Relaxed structures from a DFT study of interstitial Ni in Al8SbAs7 (F-43m)

They can include metastable forms and reference structures, such as a clean host or a free molecule. Learned potentials proposed many of the starting structures, and made any amorphous part.

A periodic cell (Al32As28NiSb4, charge -1, net moment 1 μB), relaxed in HSE06 with forces of up to 0.14 eV/Å left:
65
Lattice="0 11.485 0 -11.485 0 0 0 0 11.485" pbc="T T T"
As -5.787 0.025 0.028
As -2.844 2.846 0.02
As -8.65 2.907 0.031
Sb -5.71 5.707 0.003
As -0.023 5.788 0.023
As -2.898 8.651 0.027
As -8.592 8.614 0.135
Al -10.049 1.431 1.435
Al -4.32 1.441 1.446
Al -1.44 4.317 1.441
Al -1.432 10.059 1.433
Al -7.245 4.261 1.513
Al -10.083 7.199 1.493
Al -4.257 7.241 1.506
Al -7.192 10.087 1.511
As -0.019 2.846 2.845
As -8.654 0.027 2.91
As -2.85 0.019 2.851
As -5.74 2.884 2.887
As -2.883 5.739 2.884
As -8.62 5.757 2.886
As -5.748 8.617 2.886
As -0.026 8.651 2.899
Al -9.99 4.218 4.218
Al -4.226 9.99 4.226
Al -1.445 1.441 4.32
Al -7.244 1.503 4.264
Al -4.337 4.332 4.338
Al -7.2 7.199 4.328
Al -1.505 7.241 4.257
Al -10.079 10.069 4.361
As -8.62 2.883 5.749
As -2.887 2.884 5.741
Sb -0.003 5.707 5.711
As -8.627 8.626 5.741
As -2.886 8.617 5.748
Sb -5.723 11.479 5.724
As -0.028 0.025 5.788
As -5.768 5.768 5.77
Al -10.093 1.503 7.196
Al -4.263 1.503 7.245
Al -7.197 4.316 7.197
Al -1.513 4.26 7.246
Al -4.326 7.199 7.201
Al -1.511 10.086 7.193
Al -10.108 7.254 7.257
Al -7.278 10.106 7.278
Ni -8.066 8.058 8.066
As -8.619 0.147 8.62
As -5.749 2.883 8.62
As -8.619 5.736 8.62
As -2.885 5.757 8.621
As -5.741 8.626 8.628
As -0.134 8.614 8.593
As -2.91 0.027 8.655
As -0.03 2.907 8.65
Al -9.681 9.68 9.682
Al -1.435 1.431 10.049
Al -4.217 4.218 9.99
Al -7.196 1.503 10.094
Al -10.072 4.357 10.073
Al -1.494 7.199 10.083
Al -7.256 7.254 10.108
Al -4.36 10.069 10.08
Sb -11.307 11.316 11.307

A periodic cell (Al32As28NiSb4), relaxed in HSE06 with forces of up to 0.11 eV/Å left:
65
Lattice="0 11.485 0 -11.485 0 0 0 0 11.485" pbc="T T T"
Sb -5.761 5.725 0.01
Al -4.327 1.385 1.386
Al -1.458 4.292 1.419
Al -10.101 7.158 1.387
Al -7.195 10.027 1.418
Al -10.002 1.487 1.485
Al -7.269 4.219 1.463
Al -4.265 7.221 1.482
Al -1.505 9.983 1.473
As -5.684 2.855 2.849
As -8.634 11.45 2.848
As -0.036 2.855 2.851
As -2.877 5.734 2.859
As -8.629 5.802 2.851
As -5.751 8.609 2.859
As -0.013 8.595 2.851
As -2.891 11.473 2.853
Ni -7.641 3.834 3.83
Al -7.264 1.464 4.22
Al -10.021 4.226 4.221
Al -1.494 7.214 4.244
Al -4.27 9.992 4.245
Al -1.458 1.42 4.291
Al -4.303 4.301 4.303
Al -7.184 7.187 4.305
Al -10.068 10.028 4.29
Sb -5.761 0.009 5.724
As -2.876 2.861 5.734
Sb -11.479 5.727 5.725
As -5.76 5.727 5.723
As -8.627 8.611 5.734
As -2.885 8.599 5.727
As -0.028 11.459 5.71
As -8.633 2.854 5.796
Al -10.101 1.387 7.161
Al -4.265 1.481 7.221
Al -1.496 4.247 7.217
Al -7.183 4.303 7.184
Al -10.006 7.223 7.222
Al -4.325 7.163 7.159
Al -7.24 9.99 7.216
Al -1.452 10.035 7.161
As -5.75 2.861 8.608
As -0.014 2.855 8.595
As -8.627 5.735 8.608
As -2.89 5.731 8.596
As -5.757 8.596 8.598
As -0.019 8.602 8.601
As -8.632 11.472 8.593
As -2.885 11.468 8.601
Al -7.195 1.418 10.026
Al -1.502 1.472 9.985
Al -4.271 4.249 9.992
Al -10.069 4.291 10.029
Al -7.24 7.213 9.993
Al -1.455 7.161 10.033
Al -10.014 9.984 9.984
Al -4.327 10.032 10.033
As -8.636 2.849 11.446
As -2.892 2.855 11.473
As -0.03 5.714 11.456
As -8.633 8.594 11.473
As -2.886 8.601 11.466
As -5.774 11.458 11.456
Sb -0.007 11.479 11.478

A periodic cell (Al32As28NiSb4, charge +1, atomic moments summing to 0.8 μB), relaxed in r2SCAN:
65
Lattice="0 11.485 0 -11.485 0 0 0 0 11.485" pbc="T T T"
As -2.861 2.862 0.018
As -11.473 5.73 0.009
Sb -5.729 5.749 0.026
As -8.62 8.606 0.002
As -2.848 8.605 0.007
Sb -11.467 11.476 0.018
As -5.729 11.481 0.001
Al -4.307 1.423 1.438
Al -1.411 4.292 1.441
Al -10.053 7.172 1.434
Al -7.195 10.066 1.395
Al -9.973 1.5 1.499
Al -7.229 4.24 1.504
Al -4.157 7.192 1.515
Al -1.498 9.991 1.512
As -5.778 8.578 2.808
As -5.721 2.871 2.87
As -0.001 2.851 2.881
As -8.627 5.733 2.874
As -2.831 5.707 2.915
As -11.477 8.612 2.869
As -8.601 11.478 2.876
As -2.896 11.476 2.895
Al -7.25 1.529 4.231
Al -1.432 1.416 4.317
Al -9.994 4.23 4.254
Al -4.297 4.282 4.327
Al -7.137 7.066 4.308
Al -1.475 7.247 4.265
Al -4.239 9.946 4.265
Al -10.083 10.075 4.29
Ni -6.678 9.444 4.833
As -0.001 0 5.747
As -2.84 2.868 5.749
As -8.666 8.617 5.737
Sb -5.733 0.099 5.785
As -8.616 2.87 5.759
Sb -11.462 5.748 5.752
As -5.714 5.699 5.766
As -2.862 8.608 5.769
Al -10.05 1.423 7.175
Al -7.154 4.278 7.183
Al -4.303 7.162 7.184
Al -1.405 10.038 7.18
Al -4.136 1.499 7.303
Al -1.471 4.249 7.256
Al -9.964 7.181 7.303
Al -7.192 9.98 7.29
As -5.724 2.844 8.62
As -11.46 2.864 8.622
As -8.567 5.702 8.645
As -2.86 5.742 8.621
As -11.473 8.596 8.617
As -5.708 8.599 8.639
As -8.61 11.482 8.61
As -2.827 11.443 8.652
Al -1.469 1.495 10.011
Al -4.226 4.241 10.003
Al -7.223 7.239 10.008
Al -9.987 9.98 9.989
Al -7.159 1.413 10.054
Al -10.042 4.295 10.071
Al -1.417 7.156 10.063
Al -4.298 10.037 10.079
As -8.59 2.861 11.479
